We ran HSE06 on r²SCAN+rVV10 geometries on the (11-20) 180° domain wall in wurtzite Al₀.₁₆₇Sc₀.₄₁₇Ga₀.₄₁₇N (the armchair inversion boundary, one random arrangement of 240 sites) (remark: not checked against measurements) and found that its σ_DW is 206 mJ/m² and its average domain wall migration barrier per unit area for a one-step advance of a flat wall is 148 mJ/m². When gaseous PdCl2(PMe3) (name: dichloro(trimethylphosphine)palladium) is calculated with binary-encounter-Bethe (BEB) theory on Hartree-Fock orbitals with an ωB97M-V threshold (remark: not checked against measurements; Hartree-Fock's electronic state may differ from DFT's), the ionization rate constant K_iz for Maxwellian electrons at T_e = 2 eV is 5.4e-16 m³/s, the ionization rate constant K_iz for Maxwellian electrons at T_e = 3 eV is 4.4e-15 m³/s, the ionization rate constant K_iz for Maxwellian electrons at T_e = 5 eV is 2.9e-14 m³/s and the ionization rate constant K_iz for Maxwellian electrons at T_e = 10 eV is 1.5e-13 m³/s. When CO/graphene (one molecule, free-standing sheet, one C6 ring missing, 6 rim C replaced by N) is calculated with rev-vdW-DF2 on r²SCAN+rVV10 geometries (remark: r2SCAN+rVV10 missed its lab check on the few such cases measured), the physisorption energy E_phys (negative if exothermic) is -0.199 eV. When the gas-phase reaction Al(tBu)Cl2 → AlCl2 + tBu is calculated with CCSD(T)//PBE0-D3(BJ) (remark: not checked against measurements), the bond dissociation enthalpy (BDE) at 298 K is 298.5 kJ/mol. When V_{Cu} in monoclinic AlCu in C2/m (the 4i Cu site whose nearest neighbor is Al at 2.38 Å, cell with β = 125°) is calculated with RPBE + dilute-defect thermodynamics (remark: not checked against measurements), the low-T effective defect formation energy, E_f^eff, for the on-stoichiometry crystal is 0.50 eV. When Te_S in free-standing monolayer 1T-HfS₂ is calculated with r²SCAN+rVV10, the preferred charge state when the Fermi level lies at the middle of the band gap is 0.00 e. When a Ga atom (bonded to 4 O at 1.81 to 1.87 Å) in amorphous InGaZnO₄ with a low mass density of 5.24 g cm⁻³ (defect-free, quenched sample 4) is calculated with LAK on r²SCAN geometries (remark: such values missed their lab check; a learned potential made the glass), the nuclear quadrupole coupling constant C_Q of ⁷¹Ga is -12.3 MHz. We ran ωB97M-V//ωB97X-D3(BJ) on the gas-phase proton-transfer reaction TiBr₄ + HCl → TiBr₃Cl + HBr (remark: this method missed its lab check on transition metals' reaction enthalpies) and found that its enthalpy of reaction at 298 K is -1.2 kJ/mol, its Gibbs free energy change for the reaction at 100 °C and 1 bar is -7.1 kJ/mol, its Gibbs free energy change for the reaction at 200 °C and 1 bar is -8.9 kJ/mol, its Gibbs free energy change for the reaction at 300 °C and 1 bar is -10.8 kJ/mol and its Gibbs free energy change for the reaction at 400 °C and 1 bar is -12.7 kJ/mol. When gaseous [InH3]2 (name: indium trihydride dimer) is calculated with binary-encounter-Bethe (BEB) theory on Hartree-Fock orbitals with an ωB97M-V threshold (remark: not checked against measurements), the total electron-impact ionization cross section at 12 eV is 0.295 Å², the total electron-impact ionization cross section at 15 eV is 1.84 Å², the total electron-impact ionization cross section at 20 eV is 4.23 Å², the total electron-impact ionization cross section at 30 eV is 7.14 Å², the total electron-impact ionization cross section at 50 eV is 9.62 Å² and the total electron-impact ionization cross section at 70 eV is 10.1 Å². We ran DD-r²SCAN + one-dimensional multiphonon theory with HSE06 coupling on Al on Hf's site in monoclinic HfO2 in P21/c (net spin 2 μB at charge +1 and 1 μB at charge 0) (remark: the same atoms are lower as another defect; the host also self-traps holes; from an extrapolated curve; near or past the s-wave limit, so it only shows fast capture; such values missed their lab check badly, and real capture can be far faster) and found that its direct multiphonon hole capture cross-section at 300 K, charge state 0 is 1.5e-14 cm². When SiBr₂ adspecies on the Si termination of tetragonal WSi₂(112) is calculated with detailed balance with unit sticking on rev-vdW-DF2 (remark: this method missed its lab check on binding energies), the log₁₀ of the desorption rate coefficient in s⁻¹ at 200 °C is -6.1, the log₁₀ of the desorption rate coefficient in s⁻¹ at 300 °C is -2.1 and the log₁₀ of the desorption rate coefficient in s⁻¹ at 400 °C is 0.7. We ran CCSD(T)//ωB97X-D3(BJ) on the reaction TaF₃Cl(g) → TaF₂Cl(g) + F(g) (remark: not checked against measurements) and found that its energy required to break the bond at T = 0 K is 5.68 eV. We ran LC-ωPBE-D3(BJ)/SMD//B3LYP-D4 with no outer waters on the aqueous conversion of [Ta(H3SiO4)2(OH)3(H2O)] (distorted octahedral, singlet, ligand bound by 2 O, protonated at O ×6) to [TaO(H3SiO4)2(OH)(H2O)2] (octahedral, singlet, ligand bound by 2 O, protonated at O ×6) (balanced by liquid water; ligand, in any protonation state: silicate) (remark: not checked against measurements) and found that its ΔG⦵ at 25 °C is 14.6 kJ/mol. We ran r²SCAN+rVV10 on wurtzite AlN with Zn on 8.33% of the cation sites and Si on 8.33% of the cation sites ((0001) film at 0% biaxial strain, one quasi-random Al40Zn4Si4N48 cell) (remark: this method missed its lab check) and found that its k_t^2 is 5.7 %. We ran a mean-field microkinetic model on optB88-vdW//rev-vdW-DF2 (worse than guessing on published processes) on thermal ALD of Mo on Mo(110) using MoO₂I₂ and Al(CH₃)₃ (doses: 10 Pa for 2 s then 100 Pa for 10 s, with 5 s purges) (remark: this model missed its lab check; saturation is unsure, as dense layers rebuild the surface; no growth of Mo, with solid C favoured; that may be false, as this functional puts deposition too far uphill; not yet steady) and found that its net number of Mo atoms deposited per unit area per cycle at 400 °C is 0.019 atoms/nm². We ran r²SCAN on Ir_{Zn} in zinc oxide and found that its nearest-neighbor Ir-O distance (charge state 0) is 2.04 Å and its Ir displacement from the ideal lattice site, charge state 0 is 0.46 Å.